First-principles data

1. ZnO, rhenium-for-zinc substitution (Re_Zn), charge +3, spin 1, about C3v symmetry, nucleus: Zn with 4 O at 1.95 to 2.09 Å, 3.46 Å from the atom with the most spin, mean of 3 alike: hybrid DFT (HSE06) quadrupole coupling eQVzz/h of ⁶⁷Zn 16.9 MHz, field-gradient asymmetry η 0.17, net spin on the atom (in its Voronoi cell) 0.006 electrons, net s spin on the atom (in its PAW sphere) 0.002 electrons, net p spin on the atom (in its PAW sphere) 0.002 electrons, net d spin on the atom (in its PAW sphere) 0.002 electrons